Computed values

Calculations on Ba$_{2}$La$_{2}$O$_{5}$ (P2$_{1}$/c, #14) with r²SCAN yield an average La-site bond length (4 nearest neighbors) of 2.410 angstrom.